LDA gives ZrO2 in the tetragonal P42/nmc structure with Tb replacing 18.8% of the cations, charge-balanced by vacancies on 4.69% of the O sites (stress-free, one quasi-random Zr26Tb6O61 cell) (remark: not checked against measurements; the tetragonal cell is distorted, and is tetragonal only on average; nearer to cubic than to tetragonal) a mean optical dielectric constant of 5.34. r²SCAN predicts that (Sc, V) co-doped monoclinic HfO2 (P21/c) with 6.25% Sc and 6.25% V on the cation sites (stress-free, one quasi-random Hf28Sc2V2O64 cell) (remark: not checked against measurements) has a mean optical dielectric constant of 4.80. LDA gives (La, P) co-doped monoclinic Hf0.5Zr0.5O2 (P21/c) with 9.38% La and 9.38% P on the cation sites (stress-free, one quasi-random Hf13Zr13La3P3O64 cell) (remark: not checked against measurements) a mean optical dielectric constant of 4.88. GGA-PBEsol gives HfO2 in the tetragonal P42/nmc structure with Eu replacing 18.8% of the cations, charge-balanced by vacancies on 4.69% of the O sites (stress-free, one quasi-random Hf26Eu6O61 cell) (remark: not checked against measurements; the tetragonal cell is distorted, and is tetragonal only on average; nearer to cubic than to tetragonal) a mean optical dielectric constant of 5.01. LDA gives HfO2, tetragonal, S.G. P42/nmc, cation sites 3.12% La and 3.12% V (stress-free, one quasi-random Hf30LaVO64 cell) (remark: not checked against measurements; the tetragonal cell is distorted, and is tetragonal only on average) a mean optical dielectric constant of 5.24. r²SCAN gives P42/nmc HfO2 with Se replacing 1.56% of the anions (stress-free, Hf32O63Se cell) (remark: not checked against measurements; the tetragonal cell is distorted, and is tetragonal only on average; the cell is held, and may deform if free) a mean optical dielectric constant of 4.69. r2SCAN+rVV10 predicts that polar orthorhombic (Pca21) Hf0.25Zr0.75O2 with Ga on 12.5% of the cation sites and compensating vacancies on 3.12% of the O sites (stress-free, one quasi-random Zr21Hf7Ga4O62 cell) (remark: not checked against measurements; the polar phase is strongly distorted) has a mean optical dielectric constant of 4.80. HSE predicts that monoclinic (P21/c) HfO2 with Y on 6.25% and Ce on 3.12% of cation sites and compensating vacancies on 1.56% of O sites (stress-free, one quasi-random Hf29Y2CeO63 cell) (remark: not checked against measurements) has a mean optical dielectric constant of 4.25. HSE predicts that monoclinic (P21/c) Hf0.5Zr0.5O2 with La on 3.12% of the cation sites and P on 3.12% of the cation sites (stress-free, one quasi-random Hf15Zr15LaPO64 cell) (remark: not checked against measurements) has a mean optical dielectric constant of 4.32. r²SCAN predicts that monoclinic (P21/c) HfO2 with Mg on 3.12% of the cation sites and Nb on 6.25% of the cation sites (stress-free, one quasi-random Hf29Nb2MgO64 cell) (remark: not checked against measurements) has a mean optical dielectric constant of 4.63. r²SCAN gives ZrO2:N,Cl in the polar Pca21 orthorhombic phase, 1.56% N and 1.56% Cl anion-site substitution (stress-free, Zr32O62NCl cell) (remark: not checked against measurements) a mean optical dielectric constant of 5.12. r2SCAN+rVV10 gives P42/nmc ZrO2 containing 3.12 cation% La, 3.12 cation% Sc and compensating vacancies on 1.56% of O sites (stress-free, one quasi-random Zr30LaScO63 cell) (remark: not checked against measurements) a mean optical dielectric constant of 5.05. LDA predicts that tetragonal (P42/nmc) HfO2 with Al on 6.25% of the cation sites, Gd on 6.25% of the cation sites and compensating vacancies on 3.12% of the O sites (stress-free, one quasi-random Hf28Al2Gd2O62 cell) (remark: not checked against measurements; the tetragonal cell is distorted, and is tetragonal only on average) has a mean optical dielectric constant of 4.98. LDA gives monoclinic HfO2 (space group P21/c) in which yttrium substitutes for 6.25% of the cations, filling one by one consecutive cation layers normal to b of the polar phase, and 1.56% of the oxygen sites are left empty to compensate (stress-free, Hf30Y2O63 cell) (remark: not checked against measurements) a mean optical dielectric constant of 4.91. LDA gives tetragonal (P42/nmc) Hf0.25Zr0.75O2 with Gd on 6.25% of the cation sites and compensating vacancies on 1.56% of the O sites (stress-free, one quasi-random Zr23Hf7Gd2O63 cell) (remark: not checked against measurements) a mean optical dielectric constant of 5.44. r²SCAN predicts that P42/nmc Hf0.5Zr0.5O2 containing 6.25 cation% Al, 3.12 cation% Ti and compensating vacancies on 1.56% of O sites (stress-free, one quasi-random Zr15Hf14Al2TiO63 cell) (remark: not checked against measurements; the tetragonal cell is distorted, and is tetragonal only on average) has a mean optical dielectric constant of 4.79. GGA-PBEsol predicts that HfO2 (monoclinic, P21/c) with anion-site fractions of 3.12% N and 3.12% H (stress-free, Hf32O60N2H2 cell) (remark: not checked against measurements) has a mean optical dielectric constant of 5.07. GGA-PBEsol gives polar o-ZrO2 co-doped on the cation sublattice with Sc (6.25%) and W (3.12%) (stress-free, one quasi-random Zr29Sc2WO64 cell) (remark: not checked against measurements) a mean optical dielectric constant of 5.57. r²SCAN predicts that polar o-ZrO2 co-doped on the cation sublattice with Mg (6.25%) and Nb (12.5%) (stress-free, one quasi-random Zr26Nb4Mg2O64 cell) (remark: not checked against measurements) has a mean optical dielectric constant of 5.12. HSE predicts that P42/nmc ZrO2 containing 6.25 cation% La, 6.25 cation% Sc and compensating vacancies on 3.12% of O sites (stress-free, one quasi-random Zr28La2Sc2O62 cell) (remark: not checked against measurements; the tetragonal cell is distorted, and is tetragonal only on average; the cell is held, and may deform if free) has a mean optical dielectric constant of 4.63. r²SCAN predicts that Hf0.25Zr0.75O2 in the tetragonal P42/nmc structure with La replacing 6.25% of the cations, charge-balanced by vacancies on 1.56% of the O sites (stress-free, one quasi-random Zr23Hf7La2O63 cell) (remark: not checked against measurements; the tetragonal cell is distorted, and is tetragonal only on average) has a mean optical dielectric constant of 4.91. r²SCAN predicts that ZrO2, tetragonal, S.G. P42/nmc, cation sites 6.25% Zn and 6.25% Mo (stress-free, one quasi-random Zr28Zn2Mo2O64 cell) (remark: not checked against measurements; the tetragonal cell is distorted, and is tetragonal only on average; the cell is held, and may deform if free) has a mean optical dielectric constant of 5.11. HSE gives tetragonal (P42/nmc) Hf0.5Zr0.5O2 with Al on 3.12% of the cation sites, Gd on 3.12% of the cation sites and compensating vacancies on 1.56% of the O sites (stress-free, one quasi-random Hf15Zr15AlGdO63 cell) (remark: not checked against measurements; the tetragonal cell is distorted, and is tetragonal only on average) a mean optical dielectric constant of 4.50. GGA-PBEsol gives Hf0.5Zr0.5O2, tetragonal, S.G. P42/nmc, cation sites 6.25% Sr and 12.5% Ta (stress-free, one quasi-random Hf13Zr13Ta4Sr2O64 cell) (remark: not checked against measurements; the tetragonal cell is distorted, and is tetragonal only on average) a mean optical dielectric constant of 5.43. LDA predicts that P42/nmc Hf0.5Zr0.5O2 containing 3.12 cation% Ga, 3.12 cation% Sc and compensating vacancies on 1.56% of O sites (stress-free, one quasi-random Hf15Zr15GaScO63 cell) (remark: not checked against measurements) has a mean optical dielectric constant of 5.36. HSE gives HfO2 in the polar orthorhombic Pca2_1 structure with La replacing 12.5% and Si replacing 6.25% of the cations, charge-balanced by vacancies on 3.12% of the O sites (stress-free, one quasi-random Hf26La4Si2O62 cell) (remark: not checked against measurements) a mean optical dielectric constant of 4.25. r2SCAN+rVV10 predicts that Hf0.75Zr0.25O2 in the tetragonal P42/nmc structure with Ca replacing 3.12% of the cations, charge-balanced by vacancies on 1.56% of the O sites (stress-free, one quasi-random Hf23Zr8CaO63 cell) (remark: not checked against measurements) has a mean optical dielectric constant of 4.79. GGA-PBEsol gives polar orthorhombic (Pca21) HfO2 with Al on 6.25% of the cation sites and H on 3.12% of the anion sites (stress-free, one quasi-random Hf30Al2O62H2 cell) (remark: not checked against measurements) a mean optical dielectric constant of 5.09. r²SCAN predicts that Hf0.5Zr0.5O2 in the tetragonal P42/nmc structure with Tb replacing 6.25% of the cations, charge-balanced by vacancies on 1.56% of the O sites (stress-free, one quasi-random Hf15Zr15Tb2O63 cell) (remark: not checked against measurements) has a mean optical dielectric constant of 4.86. r2SCAN+rVV10 gives Si-substituted Hf0.25Zr0.75O2 with the tetragonal P42/nmc structure and an Si cation fraction of 6.25% (stress-free, one quasi-random Zr23Hf7Si2O64 cell) (remark: not checked against measurements; the tetragonal cell is distorted, and is tetragonal only on average) a mean optical dielectric constant of 4.90. LDA predicts that monoclinic (P21/c) Hf0.5Zr0.5O2 with Al on 6.25% of the cation sites and Cl on 3.12% of the anion sites (stress-free, one quasi-random Hf15Zr15Al2O62Cl2 cell) (remark: not checked against measurements) has a mean optical dielectric constant of 5.09. GGA-PBEsol gives polar orthorhombic ZrO2 (space group 29) with cation-site Eu at 12.5% and compensating O vacancies on 3.12% of the O sublattice (stress-free, one quasi-random Zr28Eu4O62 cell) (remark: not checked against measurements; a more distorted form of the stress-free polar phase is lower) a mean optical dielectric constant of 5.32.